Simulation summary

| Crystal | Symmetry | Case | Functional | Result |
|---|---|---|---|---|
| CuLiO | No. 67 | - | DFT (PBE) | mass density 3.757 g/cc; mean nearest-neighbor separation 1.840 Å; lattice constant a 5.681 Å; lattice parameter b 6.096 Å; unit cell dimension c 4.415 Å; average of the 2 shortest interatomic distances from the Li site 1.836 Å |
| ordered Mg0.5Zn0.5O | No. 8 | Cm order with 44% unlike pairs | DFT (PBEsol) | ΔH_f -2.1 eV atom⁻¹ |
| ordered Sn0.25Si0.25Ge0.5 | No. 156 | +3.6% uniaxial strain along [1-100] | DFT (PBE) | E_strain 9.217 meV/atom; σ (uniaxial, tension positive) 3.170 GPa |
| Ba2OPbSr | No. 123 | +2.4% biaxial strain in the (001) plane | DFT (PBEsol) | average in-plane stress (tensile positive) 1.566 GPa |
| ordered Sn0.1Si0.4Ge0.5 | No. 82 | +1% uniaxial strain along [100] | DFT (PBEsol) | theoretical band gap 0.4 eV |
| GeTiY | No. 129 | +2.4% biaxial strain in the (001) plane, other dimensions held | DFT (PBEsol) | mean nearest-neighbor separation 2.835 Å; shortest Ge–neighbor distance in the first coordination shell 2.751 Å; longest Ge–X distance (X = first-shell neighbor) 3.162 Å |
| Co7Mo3Ti3 | No. 160 | -0.75% biaxial strain in the (11-20) plane | MACE-MPA-0 (machine-learned potential) | volume 13 A^3/atom |
| CSi7 | No. 215 | -4.5% biaxial strain in the (001) plane | GFN1-xTB (tight binding) | volume 18 A^3/atom |